Calculated properties

Task: estimate the DFT-r2SCAN result for the O atom (of those within 4 Å) whose 1s level changes most at an O vacancy (charge +2) in amorphous InGaZnO_x (In/Ga/Zn molar ratio 2/3/1) (remark: such values missed their lab check; a learned potential made the glass; some sites include a lasting rearrangement of the glass).
Answer: absolute value of C_Q(¹⁷O), averaged over 36 sites 4.13 MHz, minimum absolute nuclear quadrupole coupling constant C_Q of oxygen-17 among 36 sites 1.46 MHz, greatest magnitude of C_Q = e²qQ/h for ¹⁷O among 36 sites 6.73 MHz, spread (1 s.d.) in the absolute value of the nuclear quadrupole coupling constant C_Q of ¹⁷O among 36 sites 1.42 MHz, average magnitude of C_Q = e²qQ/h for ¹⁷O over the 8 sites with a bonding environment of 2 In and 1 Ga 5.40 MHz and mean magnitude of the nuclear quadrupole coupling constant C_Q of ¹⁷O over the 5 sites bonded to 2 In, 1 Ga and 1 Zn 2.77 MHz

Q: What does LAK on r2SCAN geometries give for the O atom (of those within 4 Å) whose 1s level changes most at an O vacancy holding one H (charge -1; with two electrons trapped on metals) in amorphous In-Ga-Zn oxide (In:Ga:Zn = 1:1:4) (remark: such values missed their lab check; a learned potential made the glass; most sites may ionize in a larger cell; some sites include a lasting rearrangement of the glass; most sites are probably less stable than at charge +1)?
A: The absolute value of C_Q(¹⁷O), averaged over 22 sites is 3.01 MHz, the minimum absolute nuclear quadrupole coupling constant C_Q of oxygen-17 among 22 sites is 1.06 MHz, the greatest magnitude of C_Q = e²qQ/h for ¹⁷O among 22 sites is 4.73 MHz, the spread (1 s.d.) in the absolute value of the nuclear quadrupole coupling constant C_Q of ¹⁷O among 22 sites is 1.04 MHz, the mean magnitude of the nuclear quadrupole coupling constant C_Q of ¹⁷O over the 3 sites bonded to 1 In, 1 Ga and 2 Zn is 2.48 MHz and the average magnitude of C_Q = e²qQ/h for ¹⁷O over the 4 sites with a bonding environment of 1 In and 3 Zn is 2.36 MHz.